monoclinic HfO2 (P21/c), Ca on Hf's site next to interstitial H, net spin 1 μB at charge 0 and 0 μB at charge -1 by DFT-r2SCAN (remark: one charge is never the lowest (negative U)) → offset ΔQ of the potential energy curve minima for charge states 0 and -1 2.70 amu^½ Å, ΔR_max between charge states 0 and -1 0.20 Å
low quartz (silicon dioxide), nearest-neighbor V_O–H_i pair, net spin 0 μB at charge +1 and 1 μB at charge 0 by DD-r²SCAN (remark: one charge is never the lowest (negative U)) → offset ΔQ of the potential energy curve minima for charge states +1 and 0 10.09 amu^½ Å, ΔR_max between charge states +1 and 0 0.84 Å
hexagonal gallium(III) nitride, nearest-neighbor Ge_Ga–V_Ga pair, net spin 2 μB at charge 0 and 1 μB at charge -1 by HISS → offset ΔQ of the potential energy curve minima for charge states 0 and -1 1.71 amu^½ Å, ΔR_max between charge states 0 and -1 0.11 Å
wurtzite AlN (P63mc), S on N's site next to a vacancy of Al, net spin 3 μB at charge +1 and 2 μB at charge 0 by DFT-HSE06 (remark: the spin is unsure) → offset ΔQ of the potential energy curve minima for charge states +1 and 0 1.16 amu^½ Å, ΔR_max between charge states +1 and 0 0.10 Å
alpha-aluminium oxide (R-3c), As_Al, net spin 1 μB at charge -3 and 0 μB at charge -4, in a metastable form at charge -4 by HISS (remark: one charge is never the lowest (negative U); an unsure charge correction) → offset ΔQ of the potential energy curve minima for charge states -3 and -4 3.11 amu^½ Å, ΔR_max between charge states -3 and -4 0.24 Å
anatase titania (I41/amd), Ni_Ti, net spin 1 μB at charge +1 and 0 μB at charge 0 by DFT-r2SCAN (remark: the same atoms are lower as another defect) → offset ΔQ of the potential energy curve minima for charge states +1 and 0 2.24 amu^½ Å, ΔR_max between charge states +1 and 0 0.24 Å